First-principles data

Within GGA-PBEsol, Si-site C at the (131) twin boundary in the C54 phase of TiSi2 (one solute atom per 0.73 nm², with a the shortest axis and c the longest) (remark: not checked against measurements; the solute relaxes over 1 Å off that site) is found to have a segregation energy from its most stable form, off the lattice sites beside an empty Si site, in bulk TiSi2 (negative if bound) (most stable site) of -1.38 eV. carbon substituted on a Si site at the CSL interface between C54-type TiSi2(001) and Ru(0001) (one solute atom per 0.79 nm², matched at 1:3 surface cells, rotated by 29.9°, Ru strained by 2% and 1.4%, with a the shortest axis and c the longest) was studied in GGA-PBEsol (remark: not checked against measurements; an idealized interface, with no sites tried inside the Ru; the solute relaxes over 1 Å off that site), where its segregation energy from its most stable form, off the lattice sites beside an empty Si site, in bulk TiSi2 (negative if bound) (most stable site) equals -0.60 eV.